DFT results

Within r2SCAN+rVV10//rev-vdW-DF2, NH2NH adsorbed on Ru(10-15) precovered with 1.2 dmbd per nm² (1.69 nm² cell, dmbd: 2,3-dimethylbutadiene) (remark: the same calculation in rev-vdW-DF2 missed its lab check on clean surfaces; the clean surface was searched harder than the layer; the clean surface's cell may differ in width) is found to have a coverage-induced change in adsorption energy from the clean surface (positive if weaker) of 0.21 eV.

One NH3 molecule in FSG dielectric (SiOF) with [F] = 7 at.% (Si36F8O68) (at one cell's bottleneck, in a ring of 10 Si and 10 O atoms, centred 2.28 Å from the nearest atom of the undisturbed glass, closest contact H to O 2.07 Å) was studied in transition-state theory on r2SCAN+rVV10 (remark: not checked against measurements; the glass is a bond-switching model; uncertain by an order of magnitude or more; a real film may be far more permeable), where its decadic logarithm of the gas permeability coefficient in mol·m⁻¹·s⁻¹·Pa⁻¹ for that cell at infinite dilution and 200 °C equals -17.1, its decadic logarithm of the gas permeability coefficient in mol·m⁻¹·s⁻¹·Pa⁻¹ for that cell at infinite dilution and 400 °C equals -16.4 and its decadic logarithm of the gas permeability coefficient in mol·m⁻¹·s⁻¹·Pa⁻¹ for that cell at infinite dilution and 900 °C equals -15.6.

single Sc atom on free-standing monolayer 1H-WS2 with a V_WS6 vacancy complex (one W and its six S neighbours missing) was studied in HSE06+rVV10 on r2SCAN+rVV10 geometries (remark: not checked against measurements; the empty opening is metastable; assumes that the spin changes freely; leaving the opening costs more), where its permeation barrier across the sheet, referenced to the landing site equals 0.03 eV.

the aqueous species TiO(C2H4NO2)2(OH)2²⁻ (distorted octahedral, singlet, ligand bound by 2 amine N and 1 carboxyl O; ligand, in any protonation state: glycinate) was studied in ωB97M-V/SMD//B3LYP-D4 with no outer waters, where its Wiberg bond index between Ti and the carboxyl O of the ligand equals 0.34, its smallest Wiberg bond order of the Ti–N(amine) bonds to the ligand equals 0.13, its highest Wiberg index of the Ti–N(amine) bonds to the ligand equals 0.31, its Wiberg index of the titanium–oxo bond equals 1.80, its lowest Ti–hydroxide bond order (Wiberg) equals 0.72 and its largest Ti–O(hydroxo) Wiberg bond index equals 0.73.

Within LAK ΔSCF on r2SCAN geometries, a Ga atom (neighbours O at 1.81, 1.87, 1.93, 2.03 and 2.05 Å; nearest metal Ga at 2.88 Å; 2.51 Å from the defect) at interstitial H (charge +1; as a hydroxyl; nearest metals Ga at 2.5 Å, Ga at 2.5 Å, Ga at 2.8 Å, Ga at 2.8 Å and In at 3.0 Å) in amorphous phase of In-Ga-Zn-O with 1:4:1 cation stoichiometry (remark: not checked against measurements; a learned potential made the glass; without the cell's charged background, about 0.2 eV higher per unit of positive charge) is found to have a Ga 2p chemical shift in binding energy, referenced to the average of all Ga sites in the defect-free film of -0.19 eV.

An O atom (bonded to 2 In and 2 Zn; 3.96 Å from the defect) at an O vacancy with two H 4.1 and 4.2 Å away (charge 0; as two H on metals; the missing O was bonded to 4 In; the metals nearest to the vacant site are In at 2.3 Å, In at 2.6 Å, In at 2.6 Å, In at 2.8 Å and Zn at 3.0 Å) in amorphous indium zinc oxide with an atomic In:Zn ratio of 1:2 was studied in LAK on r2SCAN geometries (remark: such values missed their lab check; a learned potential made the glass), where its nuclear quadrupole coupling constant C_Q of ¹⁷O equals -2.41 MHz.

Within r²SCAN, the H-N pair (interstitial H and interstitial N) in Nb [Im-3m] (108-site supercell) (remark: not checked against measurements; the interaction reaches far, so further shells and periodic images may matter; only an order of magnitude, with no vibrational entropy) is found to have a log10 of the equilibrium association constant K = [XY]/([X][Y]) in dilute solution at 100 °C (pair and free-solute concentrations per host atom) of 1.4 and a log10 of the equilibrium association constant K = [XY]/([X][Y]) in dilute solution at 400 °C (pair and free-solute concentrations per host atom) of 1.1.

Within r2SCAN on r2SCAN+rVV10 geometries, a Cl atom (in Cl3HMoO2; bonded to Mo) of the adsorbed product of the step O-MoCl4* + H2O2 → O-MoCl3(OOH)* + HCl (earlier: MoCl5 binds at O-H and loses Cl as HCl) on α-cristobalite SiO2(101) with 4.9 single silanols per nm² (coverage 0.61 per nm²) (remark: the product may have lower forms) is found to have a ground-state Bader charge of Cl of -0.45 e, a Bader charge on Cl in the core-hole state, including the charge of the hole of 0.12 e and a ΔN_Bader of the adsorbate (core-hole state minus ground state, overestimates charge transfer) of 0.18.

Within harmonic transition-state theory on rev-vdW-DF2, NiCl2* → NiCl* + Cl* on Al/Ni-terminated NiAl(110) with 3.2 preadsorbed CH3CH(CH2)CH3 per nm² (in-plane cell area 0.94 nm²) (remark: this method missed its lab check on clean surfaces' barriers) is found to have a 300 °C reverse rate constant per site at unit coverages, log10(k/s⁻¹) of 6.2.

Within HSE06 on r2SCAN geometries, an O atom (bonded to 2 Ga and 1 Zn; 2.43 Å from the defect) at an O vacancy with one H 2.0 Å away (charge -1; as H on metal; the missing O was bonded to 2 Ga and 2 Zn; the metals nearest to the vacant site are Ga at 1.5 Å, Zn at 1.6 Å, Ga at 2.0 Å, Zn at 2.7 Å and Zn at 2.8 Å) in amorphous gallium zinc oxide with an atomic Ga:Zn ratio of 2:1 (remark: such values missed their lab check; a learned potential made the glass; metals trap two of the electrons) is found to have a nuclear quadrupole coupling constant C_Q of ¹⁷O of -2.85 MHz.

Within RPBE on r2SCAN+rVV10 geometries, (001)-oriented polar orthorhombic Hf0.5Zr0.5O2 (space group Pca2_1) between short-circuited titanium-terminated TiN(111) electrodes (8 cation planes thick, ordered alloy, rock-salt TiN strained to fit the film, abrupt single-domain model, polarization counted from cubic fluorite, with 1 O removed for each outermost cation at its top interface, polarized toward the top interface) (remark: not checked against measurements; a band edge is near the Fermi level in r2SCAN+rVV10, so carriers may spill into the film; electrons in the film probably pin an interface's barrier; the reference film became distorted at an interface) is found to have a shift in the top-electrode electron injection barrier, referenced to the stoichiometric interface of -0.22 eV.

Within optB88-vdW//rev-vdW-DF2, the reaction Al(N(CH3)2)(C2H5)2* → Al(N(CH3)2)(C2H5)* + C2H5* on Al-terminated D023-ZrAl3(110) (remark: the same calculation in rev-vdW-DF2 missed its lab check) is found to have a barrier height from the adsorbed reactant to the transition state of 0.21 eV and a TS energy vs. gas-phase reactant of -1.92 eV.

the reactant complex of the gas-phase ligand exchange Al(CH3CH(CH3)O)(CH3)2 + Ga(CH3)3 → Al(CH3)3 + Ga(CH3CH(CH3)O)(CH3)2 (spin multiplicity 1) was studied in ωB97X-D3(BJ), where its d(Ga–O) for the bond formed by the reaction equals 3.68 Å and its Ga–O Mayer BO (bond made in the reaction) equals 0.00.

layer-doped Pca21 ZrO2 (Al cation fraction 6.25%, adjacent cation planes parallel to the ab plane filled in succession, charge compensated by vacancies on 1.56% of the O sublattice) (0 GPa, relaxed Zr30Al2O63 supercell, single domain, 1-axis on the long axis, 3-axis on the polarization vector as defined from cubic fluorite) was studied in GGA-PBEsol (remark: not checked against measurements), where its piezoelectric coefficient e33 equals -1.41 C/m2, its piezoelectric coefficient e31 equals -1.68 C/m2, its piezoelectric coefficient e32 equals -1.63 C/m2, its piezoelectric coefficient e15 equals -0.25 C/m2 and its piezoelectric coefficient e24 equals 0.76 C/m2.

cleavage of iodine from surface-bound SiBrI, with SiBr and I both staying adsorbed, on Mo5Si3(110) terminated by silicon was studied in harmonic transition-state theory on rev-vdW-DF2 (remark: this method missed its lab check on barriers), where its log10(k_f/s⁻¹) at 200 °C equals 9.4, its log10(k_f/s⁻¹) at 300 °C equals 9.9, its log10(k_f/s⁻¹) at 400 °C equals 10.3 and its 300 °C reverse rate constant per site at unit coverages, log10(k/s⁻¹) equals 4.4.

Within r2SCAN+rVV10 on r2SCAN geometries, one impact of a neutral 25 eV Xe atom on Si0.5Ge0.5(100)-(2×1), with one Cl on each dimer atom (incident along the normal, on a line that passes 0.53 Å from Cl 2.0 Å above the top and 1.22 Å from Ge at the top, slab at 0 K) (remark: not checked against measurements; a longer run might end differently; the slab is thin for this impact; one trajectory, not a mean) is found to have a post-impact energy of the relaxed slab and all species leaving it, kinetic energy excluded, with respect to the original slab and the isolated projectile of 4.73 eV.

CH2OH(ads) → CH2(ads) + OH(ads) on ZrSi2(021) (Si termination, axis order c < a < b) was studied in rev-vdW-DF2, where its d_TS(C-O), breaking bond equals 2.13 Å, its ν_imag of the transition state (magnitude, slab frozen) equals 291 cm^-1, its net charge on the adsorbate at the saddle point (Bader partitioning) equals -1.15 e and its E_ZPE(TS) − E_ZPE(IS) equals -0.12 eV.

Within ωB97M-V//ωB97X-D3(BJ), the gas-phase abstraction Al(N(CH3)2)3 + NH2 → Al(CH3NCH2)(N(CH3)2)2 + NH3 is found to have an Eckart tunnelling correction κ for the highest-energy TS at 100 °C of 1, an Eckart tunnelling correction κ for the highest-energy TS at 200 °C of 1, an Eckart tunnelling correction κ for the highest-energy TS at 300 °C of 1 and an Eckart tunnelling correction κ for the highest-energy TS at 400 °C of 1.

S on Si's site with added H near the interface of HfO2/SiO2 on Si0.75Ge0.25(001) strained to Si (2.5 Å into the Si0.75Ge0.25 from interface 1, the upper (001) face of Si0.75Ge0.25 against SiO2) was studied in HSE (remark: one site in one model), where its net spin magnetic moment in charge state 0 equals 1 μ_B and its Hirshfeld spin on the main spin-bearing atom, Si, q = 0 equals 0.43 μ_B.

Within r2SCAN + T-matrix and Boltzmann transport, the point defect Co_i in α-Al2O3 (charge state +1, 2 unpaired electrons, free-carrier scattering neglected, defect concentration 1 × 10²⁰ cm⁻³) (remark: this method missed its lab check on dopants that give free carriers; the defect's scattering is probably a little low; leaves out scattering by the defect's spin or reorientation) is found to have a mode-averaged phonon-defect scattering rate at ν = 2 THz of 1.1 ns⁻¹, a mode-averaged phonon-defect scattering rate at ν = 3 THz of 6.7 ns⁻¹, a mode-averaged phonon-defect scattering rate at ν = 4 THz of 32 ns⁻¹, a mode-averaged phonon-defect scattering rate at ν = 6 THz of 200 ns⁻¹, a mode-averaged phonon-defect scattering rate at ν = 8 THz of 140 ns⁻¹ and a mode-averaged phonon-defect scattering rate at ν = 12 THz of 150 ns⁻¹.

Within r²SCAN, an O atom (bonded to 1 In, 1 Ga and 2 Zn; 3.18 Å from the defect) at two interstitial H from a split H2 (charge 0; as one H on metal and a hydroxyl; the metals nearest to either H are In at 1.9 Å, Zn at 2.4 Å, Zn at 2.4 Å, Zn at 2.5 Å and Zn at 2.5 Å) in amorphous phase of In-Ga-Zn-O with 2:1:2 cation stoichiometry (remark: not checked against measurements; a learned potential made the glass; with the core hole its sign may differ) is found to have an O 1s XPS binding energy shift (initial-state approximation) referenced to the mean of all O sites in the defect-free film of 0.53 eV and a defect-induced initial-state shift in the O 1s binding energy of the same atom of 0.29 eV.

A Ga atom (neighbours O at 1.84, 1.85, 1.85 and 1.86 Å; nearest metal Ga at 2.98 Å) in amorphous In-Ga-Zn oxide (In:Ga:Zn = 3:2:1) (defect-free, quenched sample 4) was studied in HSE06 ΔSCF on r2SCAN geometries (remark: not checked against measurements; a learned potential made the glass), where its Ga 2p chemical shift in binding energy, referenced to the average of all Ga sites in the defect-free film equals -0.20 eV.

The reaction PH3(g) → PH2* + H* (dissociative adsorption; PH2 goes to the Ga atom and H to the N atom) at two bonded surface atoms (bare Ga and bare N) on GaN(11-20) (clean surface) (in-plane supercell area of 1.14 nm²) was studied in r2SCAN+rVV10, where its change in zero-point energy from the adsorbed initial state to the transition state equals -0.11 eV, its zero-point energy of the transition state relative to that of the isolated reactants equals -0.02 eV, its zero-point correction to the adsorption energy of the unreacted molecule equals 0.09 eV and its ZPE correction to the reaction energy, separated reactants to product equals 0.13 eV.

Within r²SCAN, an O vacancy near the interface of nitrided SiO2 on 4H-SiC(11-20) (z = 4.6 Å into a-SiO2 (z = 0 at interface 1), bonding neighbors: 2 Si) (remark: one site in one model; one charge is only metastable; the same calculation in HSE06 missed its lab check) is found to have a thermodynamic transition level ε(+2/0) relative to the 4H-SiC valence band maximum of -0.49 eV and a thermodynamic transition level ε(+1/0) relative to the 4H-SiC valence band maximum of -1.59 eV.